DFT results

| crystal | system | method | remark | result |
|---|---|---|---|---|
| a-In-Ga-O (cation ratio In:Ga = 1:1) | metal with a share of the trapped electrons at interstitial H (charge -1; with two electrons trapped on metals) | LAK ΔSCF on r²SCAN geometries | not checked against measurements; a learned potential made the glass; some sites may ionize in a larger cell; some sites aren't minima in HSE06; most sites include a lasting rearrangement of the glass; most sites are probably less stable than at charge +1 | scatter (1σ) of the core-level In 3d binding-energy shift (over 23 sites where that is In) 0.22 eV |
| a-In-Zn-O (cation ratio In:Zn = 2:1) | metal atom (of those within 4 Å) whose 1s level changes most at interstitial H (charge +1) | HSE06 ΔSCF on r²SCAN geometries | not checked against measurements; a learned potential made the glass; some sites include a lasting rearrangement of the glass | scatter (1σ) of the core-level In 3d binding-energy shift (over 4 sites where that is In) 0.19 eV; scatter (1σ) of the core-level Zn 2p binding-energy shift (over 4 sites where that is Zn) 0.22 eV |